According to DFT-HSE06, TaRuFeAl (F-43m) has a calculated widest gap near the Fermi level of 1.206 eV and a calculated gap between filled and empty levels of 1.206 eV.